DFT results

Ba7O6 (P-3m1), spin-orbit: if heavy
functional: r2SCAN meta-GGA
logarithmic average phonon frequency ω$_{log}$ in r2SCAN, including any spin-orbit correction: 14.3 meV
product λ⟨ω²⟩ of EPC constant and mean square phonon frequency in r2SCAN, with any SOC correction: 114 meV²

Fe3ZnSn2 (P6/mmm)
functional: r2SCAN meta-GGA
cell volume per atom: 17 A^3/atom

Fe$_{2}$Al$_{3}$Te$_{2}$ (P2/m), double counting: fixed, bands: r2scan, kelvin: 600, wavelength: 5000
functional: r2SCAN+DMFT at 600 K with no U on the anions and a fixed double counting
E$_{g}$ from paramagnetic DMFT optics: 0.0 eV
reflectance at a wavelength of 5000 nm from dynamical mean-field theory: 69 %
α(5000 nm) from DMFT: 16.4 per μm
DMFT optical conductivity integrated up to 0.5 eV, normalized to the band-structure value: 62 %
DMFT solar absorptance of a flat surface: 67 %
visible light transmittance of a 10 nm metal film (DMFT): 53 %

GaAl3S6 (Pc)
functional: r2SCAN meta-GGA
net magnetization: 0.0 μ_B/atom